DFT results

IGZO in P2/m, Si–N complex (Si(Ga)–N(O)), Ga and Zn ordered in rows, charge +1, spin 1/2, on the O site with 2 Ga and 2 Zn at a mean 2.03 Å, about C1 symmetry, nucleus: O with 1 Si at 1.69 Å and 3 In at 2.27 to 2.32 Å, 2.6 Å from the atom with the most spin
functional: DD-PBE0 on HSE06 geometries
isotropic ¹⁷O hyperfine coupling a: -9.86 MHz
axial ¹⁷O hyperfine coupling b (A∥ = a + 2b): -7.15 MHz
quadrupole coupling eQVzz/h of ¹⁷O: -2.38 MHz
net spin on the atom (in its Voronoi cell): 0.039 electrons